Sr3Ga2As4 (No. 12)
functional: r2SCAN
remark: doubtful: it includes the strain energy of another functional's geometry
E_f: -0.99 eV per atom

Rh2AuGe (No. 123)
functional: PET-OMat-S (machine-learned potential)
E_f: -0.11 eV per atom

Pb3ZnSeTe3 (No. 6)
functional: HSE06
E_f: -0.43 eV per atom

WPtNi2 (No. 119)
functional: MACE-MPA-0 (machine-learned potential)
E_f: -0.20 eV per atom

ZnCd3C4N8 (No. 166)
functional: PET-OMAD-S (machine-learned potential)
E_f: 0.02 eV per atom

AgCuSb (F-43m)
functional: BEEF-vdW
E_f: 0.06 eV per atom

Lu2BiSbO6 (R3)
functional: rVV10
E_f: -2.54 eV per atom

Cs2KCoH6 (No. 225)
functional: r2SCAN+rVV10
E_f: -0.31 eV per atom

SrCuCl4 (I4/mcm)
functional: LDA
remark: not the ground state; doubtful
E_f: -1.85 eV per atom

VMoTaO6 (P42nm)
functional: MS0
remark: not the ground state; doubtful: it includes the strain energy of another functional's geometry
E_f: -2.48 eV per atom

YAl2 (yttrium dialuminide) (No. 191)
functional: vdW-DF3-opt2
E_f: -0.54 eV per atom
experimental value: YAl2 (Fd-3m): formation enthalpy -151 kJ/mol (298 K)

Sr3Ca5Ru2N8 (No. 1)
functional: PBEsol
E_f: -0.64 eV per atom

SrSnN (No. 129)
functional: optB88-vdW
E_f: -0.60 eV per atom

Heusler HfCo2Sn
functional: PBEsol
E_f: -0.45 eV per atom

ordered GeSe0.5Te0.5 (No. 166)
functional: PBEsol
E_f: -0.16 eV per atom

TiVMo2N2 (Imm2)
functional: r2SCAN
E_f: -0.80 eV per atom

IrRu3 (No. 47)
functional: OFR2
E_f: 0.03 eV per atom

BaNiSnGe2 (No. 107)
functional: WC
remark: doubtful: it includes the strain energy of another functional's geometry
E_f: -0.49 eV per atom

MgHfAg4 (No. 65)
functional: r2SCAN
E_f: -0.08 eV per atom

CsRb3Tl2In2Te4 (No. 6)
functional: PBEsol
E_f: -0.57 eV per atom

PbSnS2 (No. 12)
functional: PBEsol
E_f: -0.51 eV per atom

CaMgScAg3 (No. 139)
functional: r2SCAN
E_f: -0.24 eV per atom

Ba3Bi2 (No. 164)
functional: PET-OMAD-S (machine-learned potential)
E_f: -0.93 eV per atom

KTlPdClBr3 (No. 6)
functional: MACE-MPA-0 (machine-learned potential)
E_f: -1.11 eV per atom